{"formula": "CeK2RbF8", "sg": "I-4m2", "xc": "r2SCAN", "Curie temperature [K]": 24, "spin wave stiffness [meV Å²]": 123, "exchange stiffness [pJ/m]": 0.22}
{"formula": "Mn2Zr2C3", "sg": "C2/m", "xc": "r²SCAN + SOC", "orbital moments (spins along [0.43 1 −0.52], Mn) [μB]": 0.002, "orbital moments (spins along [0.39 −0.08 1], Mn) [μB]": 0.010}
{"formula": "Ca3SbO6", "sg": "R-3", "xc": "HSE06", "sizes of the largest moments within atomic spheres (O) [μB]": 0.22}
{"formula": "SrCa2BiN", "sg": "P4/mmm", "case": "Gd on Ca's site, in the growth that favours it most", "xc": "r²SCAN+rVV10 with HSE06 band edges", "remark": "further charges may be stable", "formation energy with Fermi level in mid gap [eV]": 0.51}
{"formula": "CuMgAs", "sg": "P4/nmm", "xc": "GW (G₀W₀@HSE06)", "computed least direct gap [eV]": 0.52, "quasiparticle weight at valence top": 0.74, "quasiparticle weight at conduction bottom": 0.75, "computed band gap with spin-orbit coupling [eV]": 0.37, "computed least direct gap with spin-orbit coupling [eV]": 0.46}
{"formula": "La2AuGa", "sg": "P4/mmm", "xc": "r2SCAN", "quadrupole coupling size (Au) [MHz]": 17.1, "highest NQR line (Au) [MHz]": 8.54}
{"formula": "diamond-cubic Ge", "case": "Cu substitutional (Cu_Ge)", "xc": "HSE06", "remark": "further charges may be stable", "transition level above valence band (0/-1) [eV]": 0.01, "transition level below conduction band (0/-1) [eV]": 0.75, "transition level above valence band (-1/-2) [eV]": 0.50, "transition level below conduction band (-1/-2) [eV]": 0.27, "experiment": "Ge (Fd-3m): defect level above the valence band = 0.041 eV (for Cu, acceptor), defect level below the conduction band = 0.26 eV (for Cu, acceptor), defect level above the valence band = 0.322 eV (for Cu, acceptor, substitutional, -/2- transition, DLTS), defect level below the conduction band = 0.26 eV (for Cu, substitutional acceptor, 2-/3-, Hall vs temperature)"}
{"formula": "PrHo3S6", "sg": "P21/m", "case": "Mn on Ho's site, site 2e at 0.16 0.25 0.59, in the growth that favours it most", "xc": "r²SCAN with HSE06 band edges", "formation energy with Fermi level at valence band top (charge +1) [eV]": 0.35, "formation energy with Fermi level at valence band top (charge 0) [eV]": 0.83, "formation energy with Fermi level at valence band top (charge -1) [eV]": 1.46}
{"formula": "SnTiCa2Si2O10", "sg": "P-1", "case": "Si vacancy (V_Si), optimal growth conditions for forming the defect", "xc": "r²SCAN with HSE06 band edges", "remark": "further charges may be stable", "formation energy with Fermi level at valence band top (charge +4) [eV]": 0.32}
{"formula": "BePtSi", "sg": "Pnma", "xc": "r2SCAN", "field gradient Vzz (Pt) [×10²¹ V/m²]": 11.1, "field gradient's asymmetry (Pt)": 1}
{"formula": "Ag2HgSnS4", "sg": "I-42m", "xc": "GW (G₀W₀@HSE06)", "computed least direct gap [eV]": 1.36, "computed band gap with spin-orbit coupling [eV]": 1.32, "computed least direct gap with spin-orbit coupling [eV]": 1.32, "experiment": "Ag2HgSnS4 (wurtzite-stannite, Pmn21): band gap = 1.32 eV"}
{"formula": "Os2CoRbO8", "sg": "C2/m", "xc": "r²SCAN+U", "field gradient Vzz (Os) [×10²¹ V/m²]": 4.64, "field gradient's asymmetry (Os)": 0.45, "quadrupole coupling size (Os) [MHz]": 96.6, "highest NQR line (Os) [MHz]": 49.9}